First-principles data

Task: estimate the HSE06+D3(BJ) result for monoclinic zirconium trisulphide in P21/m (+1.5% [010] uniaxial strain).
Answer: calculated band gap 2.05 eV
Experiment gives unstrained ZrS3 (monoclinic, P21/m) an optical gap of 2.17 eV (single crystal, optical transmission).

Task: estimate the DFT (r2SCAN) result for monoclinic CsNaZnO2 in C2/c.
Answer: volume 16.5 Å³/atom

Task: estimate the N12 result for tetragonal MgGeBi2 in I-42d.
Answer: lowest optical phonon at the zone centre (negative if imaginary) 17.99 cm⁻¹

Q: What does SCAN+rVV10 give for rhombohedral LiBiSSe in R3m?
A: The calculated smallest direct gap is 1.396 eV.

Q: What does PET-OMat-S (machine-learned potential) give for trigonal Hf2CN4 in P-3m1?
A: The lowest optical phonon at the zone centre (negative if imaginary) is 115.9 cm⁻¹.

Q: What does SG4 give for Si in Ia-3 (remark: doubtful: differences from other cells or methods may come from unequal k-meshes, smearings or other settings)?
A: The lowest optical phonon at the zone centre (negative if imaginary) is 131.7 cm⁻¹.

Task: estimate the DFT-LDA result for trigonal LaScNi2Sn2 in P-3m1 (at a pressure of 1 GPa).
Answer: calculated band gap 0.00 eV

Q: What does MACE-MPA-0 (machine-learned potential) give for monoclinic Mg2Cd4S3Se3 in Cm?
A: The formation energy is -0.75 eV/atom.

Task: estimate the MACE-MPA-0 (machine-learned potential) result for Sc2Zr2Cu in I4/mmm.
Answer: bulk modulus 67 GPa

Task: estimate the DFT-LDA result for monoclinic SnGeSi4 in Cm.
Answer: volume 21.8 Å³/atom

Task: estimate the MACE-MPA-0 (machine-learned potential) result for Mg3Y2Hf in P4/mmm.
Answer: formation energy 0.03 eV/atom

Task: estimate the DFT (PBEsol) result for TlGeI3 in R-3 (on the lattice of TlSnI3).
Answer: lowest optical phonon at the zone centre (negative if imaginary) 19.50 cm⁻¹

Task: estimate the DFT (PBEsol) result for Co4HfNbSi4 in Cmmm.
Answer: density of states within about 0.2 eV of the Fermi level 0.473 states/eV per atom, shear modulus (Hill average) 117.6 GPa, Young's modulus (Hill average) 298.2 GPa, Poisson's ratio (Hill average) 0.268, longitudinal speed of sound in a polycrystal 6.773 km/s and transverse speed of sound in a polycrystal 3.814 km/s

Q: What does DFT (r2SCAN) give for tetragonal Sr2Fe2OS2Cl2 in I4/mmm (-1% [001] uniaxial strain)?
A: The density of states within about 0.2 eV of the Fermi level is 0.337 states/eV per atom, the spin polarisation near the Fermi level is -99.06 %, the largest spin moment on one atom is 3.505 μB, the energy relative to the unstrained cell is 0.525 meV/atom and the uniaxial stress, positive in tension is -0.878 GPa.

Task: estimate the DFT (r2SCAN) result for tetragonal Mg2HfZr7Zn2 in I4mm.
Answer: volume 21.8 Å³/atom

Task: estimate the hybrid DFT (HSE06) result for orthorhombic LaLuIr4B4N2 in Cmmm.
Answer: bulk modulus 255 GPa

Task: estimate the MS0 result for PtSe2 in Pnnm.
Answer: density of states within about 0.2 eV of the Fermi level 0.449 states/eV per atom

Q: What does PET-MAD-S 1.6 (machine-learned potential) give for cubic Ra2YSbO6 in Fm-3m?
A: The shear modulus (Hill average) is 79.66 GPa, the Young's modulus (Hill average) is 196.0 GPa, the Poisson's ratio (Hill average) is 0.230, the longitudinal speed of sound in a polycrystal is 5.340 km/s, the transverse speed of sound in a polycrystal is 3.160 km/s and the elastic Debye temperature is 415.4 K.

Task: estimate the r2SCAN+D3(BJ) result for orthorhombic CN in Pnnm.
Answer: static dielectric constant 6.5

Task: estimate the hybrid DFT (HSE06) result for trigonal MgZn2N2 in P-3m1.
Answer: calculated smallest direct gap 1.471 eV

Q: What does HSEsol give for trigonal HfZr3Se6Te2 in P3m1?
A: The density of states within about 0.4 eV of the Fermi level is 0.137 states/eV per atom.

Q: What does HSE06+D3 give for rhombohedral MgSiS3 in R-3?
A: The lowest optical phonon at the zone centre (negative if imaginary) is 161.7 cm⁻¹.

Q: What does rVV10 give for monoclinic Sr2Ca2IBr7 in Cm?
A: The volume is 35.7 Å³/atom.

Q: What does MS-PBEl give for VSn2S3Se3 in R3?
A: The density of states within about 0.2 eV of the Fermi level is 0.277 states/eV per atom.

Task: estimate the hybrid DFT (HSE06) result for LaScF6 in Fm-3m.
Answer: density 2.992 g/cm³, mean distance to the nearest neighbour 2.064 Å, lattice constant a 8.712 Å and mean distance from the Sc site to its 6 nearest neighbours 2.026 Å

Q: What does DFT (PBEsol) give for cubic CoPt3Si8 in Pm-3m?
A: The volume is 15.0 Å³/atom.

Q: What does MACE-MPA-0 (machine-learned potential) give for triclinic Ba4Sn3GeO12 in P1 (remark: doubtful: the cell and its end members may not have kept one structure)?
A: The energy of mixing from BaGeO3 and BaSnO3 in the P212121 structure is 9.135 meV/atom.

Task: estimate the hybrid DFT (HSE06) result for Hf2IrSi2 in Immm.
Answer: density of states within about 0.2 eV of the Fermi level 0.378 states/eV per atom, shear modulus (Hill average) 116.1 GPa, Young's modulus (Hill average) 291.3 GPa, Poisson's ratio (Hill average) 0.254, longitudinal speed of sound in a polycrystal 5.336 km/s and transverse speed of sound in a polycrystal 3.063 km/s

Task: estimate the DFT (r2SCAN) result for Ca3W2As6 in I4/mmm.
Answer: lowest optical phonon at the zone centre (negative if imaginary) -136.7 cm⁻¹

Q: What does DFT (PBEsol) give for BaCdPt2In in F222 (remark: doubtful)?
A: The lattice constant c is 11.91 Å.

Q: What does r2SCAN+D3(BJ)-ATM give for orthorhombic RbSc2Br7 in Cmmm?
A: The volume is 31.4 Å³/atom.

Task: estimate the r2SCAN+D4 result for monoclinic Cs2Ac2SeS3 in Pm (+1.6% axial strain along [100] at fixed cross-section).
Answer: calculated band gap 2.90 eV